Calculated properties

formula & system & functional & remark & result \\
\hline
pristine tungsten (110) substrate & Cl atom (in BCl2; bonded to B, and to W of the surface) of the adsorbed product of the step BCl3 → BCl2* + Cl*, surface coverage 0.88 nm⁻² & r2SCAN on r2SCAN+rVV10 geometries & the product may have lower forms & ground-state Bader charge of Cl -0.69 e; Bader charge on core-ionised Cl, counting the hole's positive charge -0.10 e; Bader electron gain ΔN of the adsorbate in response to core ionization (overestimates the transferred charge) 0.70 \\
La$_{2}$O$_{3}$(0001) (hexagonal phase, clean surface) & Cl atom (bonded to 2 La of the surface; accepting an H bond from O) of reacted HCl (split into Cl (on La) and H (on O)), surface coverage 0.83 nm⁻² & r2SCAN on r2SCAN+rVV10 geometries & other products may be lower; a little less sure, as it converged slowly & Bader charge on core-ionised Cl, counting the hole's positive charge 0.01 e; Bader electron gain ΔN of the adsorbate in response to core ionization (overestimates the transferred charge) 0.20 \\
β-Ga$_{2}$O$_{3}$ (010) surface without adsorbates & Cl atom (in Cl2HSi; bonded to Si, and to Ga of the surface) of reacted SiHCl3 (split into Cl2HSi (on Ga and O) and Cl (on Ga)), surface coverage 0.73 nm⁻² & r2SCAN on r2SCAN+rVV10 geometries & the surface is metastable, as it has a lower form; other products may be lower & ground-state Bader charge of Cl -0.72 e; Bader charge on core-ionised Cl, counting the hole's positive charge 0.00 e; Bader electron gain ΔN of the adsorbate in response to core ionization (overestimates the transferred charge) 0.19 \\
amorphous HfO$_{2}$ with a surface OH density of 6.7 nm⁻² & Cl atom (in Cl2Hf; bonded to Hf, and to Hf of the surface) of the adsorbed product of the step O-H* + O-HfCl3* → (O)2HfCl2* + HCl (earlier: HfCl4 binds at O-H and loses Cl as HCl), surface coverage 0.84 nm⁻² & r2SCAN on r2SCAN+rVV10 geometries & one small patch, and a learned potential made the glass; the product may have lower forms & ground-state Bader charge of Cl -0.70 e; Bader charge on core-ionised Cl, counting the hole's positive charge 0.04 e; Bader electron gain ΔN of the adsorbate in response to core ionization (overestimates the transferred charge) 0.25 \\
pristine GaN (10$\bar{1}$0) facet & Cl atom (bonded to Si; Cl-Si 2.03 Å) of intact adsorbed Si2Cl6, surface coverage 1.01 nm⁻² & r2SCAN on r2SCAN+rVV10 geometries & partly dissociated, with a bond stretched by over 18%; at best metastable, as a reacted form is lower & ground-state Bader charge of Cl -0.72 e; Bader charge on core-ionised Cl, counting the hole's positive charge 0.03 e; Bader electron gain ΔN of the adsorbate in response to core ionization (overestimates the transferred charge) 0.23 \\
fully H-covered Ge(111) (one terminal H per top Ge) & Cl atom (in ClMoO2; bonded to Mo) of the adsorbed product of the step Ge-H* + MoO2Cl2 → Ge-MoO2Cl* + HCl, surface coverage 0.80 nm⁻² & r2SCAN on r2SCAN+rVV10 geometries & the product may have lower forms; less sure, as electrons probably drifted into a level that the hole pulls down & Bader charge on core-ionised Cl, counting the hole's positive charge 0.10 e; Bader electron gain ΔN of the adsorbate in response to core ionization (overestimates the transferred charge) 0.42 \\
uncovered (111) face of CoSi$_{2}$ with a terminal silicon–cobalt–silicon trilayer & Cl atom (in Cl2MoO; bonded to Mo) of reacted MoOCl4 (split into Cl2MoO (on Co and Si), Cl (on Si) and Cl (on Co and Si)), surface coverage 0.91 nm⁻² & r2SCAN on r2SCAN+rVV10 geometries & other products may be lower & ground-state Bader charge of Cl -0.50 e; Bader charge on core-ionised Cl, counting the hole's positive charge 0.03 e; Bader electron gain ΔN of the adsorbate in response to core ionization (overestimates the transferred charge) 0.79 \\